DFT results

Formula & Space group & Case & Method & V/N [Å3/atom] \\
\hline
Co5 Fe3 & Amm2, No. 38 & - & DFT-PBEsol & 10.7 \\
Al3 Ga3 In2 N8 & Cm, No. 8 & +1.5% uniaxial strain along [001] & DFT-PBE & 12.4 \\
Ga1 Ge1 Ta3 V3 & R3, No. 146 & - & DFT-PBE & 15.7 \\
alpha-Rh2O3 & - & - & DFT-PBE & 10.8 \\